r2SCAN+rVV10 gives polar orthorhombic (Pca21) ZrO2 with Sr on 3.12% of the cation sites and Nb on 6.25% of the cation sites (stress-free, one quasi-random Zr29Nb2SrO64 cell) an εr^S (static, mean) of 26.4, a static dielectric constant along the long a axis at fixed strain of 22.5, an εb at fixed strain (static) of 28.7 and an εc at fixed strain (static, polar axis) of 27.8.
r2SCAN+rVV10 with PBEsol's Born charges and ε∞ predicts that a (001) superlattice of perovskite CaTiO3 and CaHfO3 (1 and 1 cation planes in turn, stress-free, space group P21, pseudocubic axes a ≤ b, single domain at 0 K and fixed strain) (remark: this method missed its lab check; the cell is polar, so this may be a frozen ferroelectric's response; r2SCAN+rVV10 overestimates undoped CaTiO3's permittivity) has an orientationally averaged static dielectric constant of 45.4, an ε⊥(ω = 0) normal to the layers of 39.3, a static dielectric constant along a of 55.4, a static εr along b of 41.5 and a static dielectric constant along c of 39.3.
PBEsol gives rutile TiO2 codoped with 1 Be_Ti and 1 W_Ti per 16 f.u. (lowest arrangement found, stress-free, space group P1, the ideal rutile cell's axes a ≤ b, single domain at 0 K and fixed strain) (remark: the same calculation in r2SCAN+rVV10 missed its lab check; the rutile cell is partly reconstructed; the rutile cell can't hold a distortion that may lower it; the cell is polar, so this may be a frozen ferroelectric's response; undoped rutile TiO2 comes out much too soft) an orientationally averaged static dielectric constant of 166, a static dielectric constant along a of 112, a static εr along b of 135 and a static dielectric constant along c of 249.
r2SCAN+rVV10 gives P42/nmc tetragonal ZrO2, Gd on 12.5% of cation sites, compensating O vacancies on 3.12% of O sites (clamped to the polar phase's (001) plane at +2% biaxial strain, in its own lowest orientation, one quasi-random Zr28Gd4O62 cell) (remark: this method missed its lab check; the tetragonal cell is distorted, and is tetragonal only on average) an εr^S (static, mean) of 26.2, a static εzz at fixed strain, z along the film normal and the fourfold axis normal to z of 29.5, a smallest principal value of εr^S (static) of 20.2, an intermediate principal clamped static permittivity ε^S of 26.6 and a maximum principal value of the clamped static dielectric tensor (constant strain) of 31.7.
r2SCAN predicts that Sc/Mo co-doped tetragonal HfO2 (P42/nmc) with 6.25% Sc and 3.12% Mo on the cation sites (stress-free, one quasi-random Hf29Sc2MoO64 cell) (remark: the same calculation in r2SCAN+rVV10 missed its lab check; the tetragonal cell is distorted, and is tetragonal only on average) has an εr^S (static, mean) of 46.6, a smallest principal value of εr^S (static) of 18.8, an intermediate principal clamped static permittivity ε^S of 56.3 and a maximum principal value of the clamped static dielectric tensor (constant strain) of 64.7.
r2SCAN+rVV10 with PBEsol's Born charges and ε∞ gives the perovskite compound PbTiO3 ((111) film at +2% biaxial strain, space group Cm, pseudocubic axes a ≤ b ≤ c, single domain at 0 K and fixed strain) (remark: this method missed its lab check; the cell is polar, so this may be a frozen ferroelectric's response) an orientationally averaged static dielectric constant of 189, a static k value in the film thickness direction of 157, a static dielectric constant along a of 263, a static εr along b of 263 and a static dielectric constant along c of 41.3.
HSE06 gives (Ba, W) co-doped monoclinic HfO2 (P21/c) with 6.25% Ba and 6.25% W on the cation sites (stress-free, one quasi-random Hf28Ba2W2O64 cell) an εr^S (static, mean) of 22.1, a smallest principal value of εr^S (static) of 17.3, an intermediate principal clamped static permittivity ε^S of 21.6 and a maximum principal value of the clamped static dielectric tensor (constant strain) of 27.5.
PBEsol predicts that (Al, W) co-doped monoclinic HfO2 (P21/c) with 6.25% Al and 3.12% W on the cation sites (stress-free, one quasi-random Hf29Al2WO64 cell) has an εr^S (static, mean) of 18.8, a smallest principal value of εr^S (static) of 15.5, an intermediate principal clamped static permittivity ε^S of 19.5 and a maximum principal value of the clamped static dielectric tensor (constant strain) of 21.5.
PBEsol predicts that Be-doped rock-salt CaO (2 Be replacing Ca in 16 formula units) (one quasi-random cell, stress-free, space group P-1, pseudocubic axes a ≤ b ≤ c, single domain at 0 K and fixed strain) (remark: the same calculation in r2SCAN+rVV10 missed its lab check) has an orientationally averaged static dielectric constant of 13.5, a static dielectric constant along a of 13.4, a static εr along b of 13.2 and a static dielectric constant along c of 13.9.